First-principles data

[r2SCAN+U+rVV10] Cs2InCrCl6 (space group Fm-3m): average volume per atom = 29.1 Å³ per atom
[PBE0] monoclinic Li₂Be(CO₃)₂ (space group C2, monoclinic): calculated smallest valence-to-conduction band separation at the same k-point = 8.00 eV, theoretical density = 1.95 g cm⁻³
[r2SCAN+rVV10] monoclinic Sr₂LaI₇ (space group P2₁/m, monoclinic): calculated bandgap energy = 3.01 eV
[r2SCAN] cubic RaHfO₃ (space group Pm3̄m, cubic): theoretical density = 10.01 g cm⁻³, ΔE vs. competing phases = -55 meV atom⁻¹, cohesive energy = 6.84 eV per atom
[r2SCAN] hexagonal NiThS (space group P6₃/mmc, hexagonal): theoretical density = 10.08 g cm⁻³, ΔE vs. competing phases = 173 meV atom⁻¹, cohesive energy = 5.78 eV per atom, total DOS at the Fermi energy = 0.14 per eV per atom
[r2SCAN] AlB2-type gadolinium diboride: magnetization M = 2.46 μB/atom
[PBE] rhombohedral GdY₃S₆ (space group R3, rhombohedral): formation energy = -2.09 eV per atom
[HSE06] orthorhombic K₂BiNbO₆ (space group Ima2, orthorhombic): calculated smallest valence-to-conduction band separation at the same k-point = 0.91 eV